r2SCAN run on Y4Pt2N (space group P4/mmm) finished: crystal density = 8.72 g/cm³, E_compound − E_competing phases = 175 meV/atom, E_coh = 5.86 eV per atom, DOS at E_F = 0.65 per eV per atom
G₀W₀@r²SCAN, before the exciton run on Al2Ge5O13 (space group P2/m) finished: calculated fundamental gap from G0W0 without electron–hole interaction = 5.06 eV
r2SCAN run on Co2Pt9 (space group P-3m1) finished: compression modulus = 252 GPa
r2SCAN run on CaAg3F6 (space group C2/m) finished: crystal density = 5.14 g/cm³, E_coh = 3.68 eV per atom
G0W0 with spin-orbit coupling run on PbSnTe2 (space group Pmc2_1) finished: calculated band-gap energy = 0.46 eV
r²SCAN+rVV10 run on Rb6Bi7Te14 (space group P-3m1) (remark: the magnetic order is undecided) finished: largest atom-resolved magnetic moment = 0.11 μB, magnetization = 0.01 T, absolute spin polarisation at the Fermi level = 17 %, magnetic energy difference ΔE = E_other − E_FM (lowest-energy other order) = 0.0 meV per magnetic atom
r²SCAN+rVV10 for the defects, against the other code's G0W0 band edges run on LiMgBN2 (space group I-4m2) finished: p-type pinning energy E_pin(p) − E_VBM(G₀W₀) = 2.86 eV, n-type doping limit below the G0W0 CBM = 0.05 eV
r2SCAN run on cubic Cu2Se (space group Fm-3m) finished: shear modulus μ = 9 GPa, elastic modulus (E) = 27 GPa
r2SCAN run on SrCa6Ir (space group C2/c) finished: net magnetization = 0.00 μB/atom
r2SCAN run on Mn2FeIr5 (space group Amm2) finished: crystal density = 17.10 g/cm³, E_compound − E_competing phases = 70 meV/atom, E_coh = 6.05 eV per atom, DOS at E_F = 0.76 per eV per atom
r2SCAN run on LuInO3 (space group P63cm) finished: formation energy from the elements = -2.82 eV per atom
HSE06 run on PbLu15Ti16O56 (space group Cm) finished: calculated band-gap energy = 2.80 eV
r2SCAN run on LiNi8Ga3O16 (space group Pm) finished: largest atom-resolved magnetic moment = 1.70 μB, magnetic energy difference ΔE = E_other − E_FM (lowest-energy other order) = -47 meV per magnetic atom
r2SCAN run on Sc2Hf3Sb3 (space group Cmcm) finished: calculated band-gap energy = 0.00 eV
HSE06+D3 run on ordered Cs1.5K0.5WS4 (space group C2/c) finished: formation energy from the elements = -1.04 eV per atom
r2SCAN run on MgNiPt2 (space group P4/mmm) finished: shear modulus μ = 82 GPa, elastic modulus (E) = 214 GPa
HSE06 run on LaScSeS2 (space group Pnma) finished: calculated smallest valence-to-conduction band separation at the same k-point = 2.54 eV, crystal density = 4.52 g/cm³, E_compound − E_competing phases = 18 meV/atom
r2SCAN run on SrPd2As2(103) surface (space group P4/nmm) finished: E_surf = 0.75 J m-2
r2SCAN run on ZrTi3N4 (space group Cmmm) (remark: 100% if the elements aren't told apart) finished: percentage area of the main crystallographic form in the equilibrium habit = 67 %
r²SCAN+DMFT at 1200 K with a fixed double counting run on TiV2Tc2 (space group R-3m), double counting: fixed, kelvin: 1200 finished: DMFT magnetic-ion character of the band-edge states (lesser of the two edge values, 0 if there is no gap or a broad band defines it) = 0.00 %
r2SCAN run on Y6NiGa3Ge2 (space group P21/m) finished: cell volume per atom = 23.0 Å³ per atom
r2SCAN run on Sc8C2N3(111) surface (space group C2/m) finished: WF = 3.12 eV
HSE06 run on CsLi11Nb12O24 (space group P-3) finished: calculated band-gap energy = 0.77 eV
r²SCAN+rVV10 run on ordered Ge0.05Si0.95C(010) surface (space group Pm) finished: semilocal EA = 3.37 eV, semilocal ionization energy = 5.87 eV
HSE06 run on CsAl3Sb2Te2 (space group I-4m2) finished: calculated smallest valence-to-conduction band separation at the same k-point = 1.85 eV, calculated E_g^SOC = 1.62 eV
r²SCAN+U run on MnTiV4O14 (space group R-3) finished: E_compound − E_competing phases = 15 meV/atom
r2SCAN run on Li2HgSiO4 (space group Pnma) finished: crystal density = 5.65 g/cm³, E_compound − E_competing phases = 21 meV/atom, E_coh = 4.59 eV per atom
r2SCAN run on ordered Ga0.5Al0.5Se0.5S0.5 (space group P6_3mc) finished: formation energy from the elements = -0.85 eV per atom
r²SCANh run on Ni27MnO28 (space group C2/m) finished: calculated band-gap energy = 3.17 eV
r2SCAN run on Zn3Ge5Re4O6N10 (space group R3m) finished: formation energy from the elements = -0.71 eV per atom
r2SCAN run on Ir5Si4 (space group P2_1/m) finished: crystal density = 14.13 g/cm³, E_compound − E_competing phases = 111 meV/atom, E_coh = 6.62 eV per atom, DOS at E_F = 0.38 per eV per atom
r2SCAN run on Ni5Cr2O8 (space group P-3), (0001) surface finished: IP = 4.48 eV